With hybrid DFT (HSE06), we obtain for Ag2NiCo3Sb8 (space group Cm, no. 8) (remark: doubtful: the reference from which the result counts may be unsound) an alloy formation enthalpy from the R-3m parent compounds Co2AgSb4 and Ni2AgSb4 of 23.73 meV/atom.